Simulation summary

ReW<sub>3</sub>S<sub>4</sub>Se<sub>4</sub> [P3m1], (0001)-plane biaxial strain: -2% / r²SCAN+D3(BJ) / ε<sub>zz</sub> (z normal to the (0001) plane) 1.337 %
WTiLi<sub>2</sub>F<sub>12</sub> [R-3m], (0001)-plane biaxial strain: +3% / PBE+D3(BJ) / ε<sub>zz</sub> (z normal to the (0001) plane) -2.071 %
SnSi7 [P3m1], -2% biaxial strain in the (0001) plane / PBEsol / ε<sub>zz</sub> (z normal to the (0001) plane) 0.824 %
GaAl2PAs2 [P3m1], +1% biaxial strain in the (0001) plane / PBEsol / ε<sub>zz</sub> (z normal to the (0001) plane) -0.508 %
Al<sub>2</sub>GaP<sub>3</sub> [P3m1], (0001)-plane biaxial strain: -0.8% / LDA / ε<sub>zz</sub> (z normal to the (0001) plane) 0.434 %
ZnMnOTe [P3m1], (0001)-plane biaxial strain: +2% / PBE / ε<sub>zz</sub> (z normal to the (0001) plane) -1.623 %
Cu<sub>3</sub>Co<sub>5</sub> [P-6m2], (0001)-plane biaxial strain: +2.4% / PBE / ε<sub>zz</sub> (z normal to the (0001) plane) -1.511 %
Co2Ni3Si10 [R-3m], +1.6% biaxial strain in the (0001) plane / PBEsol / ε<sub>zz</sub> (z normal to the (0001) plane) -1.032 %
WMoN2 [P-3m1], -2% biaxial strain in the (0001) plane / PBEsol / ε<sub>zz</sub> (z normal to the (0001) plane) 1.247 %
ordered Ta<sub>0.75</sub>Nb<sub>0.25</sub>S<sub>1.75</sub>Se<sub>0.25</sub> [P3m1], (0001)-plane biaxial strain: +3% / PBE+D3(BJ) / ε<sub>zz</sub> (z normal to the (0001) plane) -1.407 %
CdI2-type platinum diselenide, (0001)-plane biaxial strain: -0.75% / PBE+D3(BJ) / ε<sub>zz</sub> (z normal to the (0001) plane) 1.038 %
copper chromium disulfide (CuCrS<sub>2</sub>) [R3m], (0001)-plane biaxial strain: +3% / r2SCAN / ε<sub>zz</sub> (z normal to the (0001) plane) -1.790 %
CdZn3O4 [R3m], +1.5% biaxial strain in the (0001) plane / PBEsol / ε<sub>zz</sub> (z normal to the (0001) plane) -1.270 %
Al<sub>2</sub>CS [R3m], (0001)-plane biaxial strain: -2% / PBE / ε<sub>zz</sub> (z normal to the (0001) plane) 0.838 %
bismuth(III) telluride (Bi<sub>2</sub>Te<sub>3</sub>) [R-3m], (0001)-plane biaxial strain: +2.4% / PBE+D3(BJ) / ε<sub>zz</sub> (z normal to the (0001) plane) -2.666 %
VCrO<sub>3</sub> [R32], (0001)-plane biaxial strain: -2% / PBE / ε<sub>zz</sub> (z normal to the (0001) plane) 1.962 %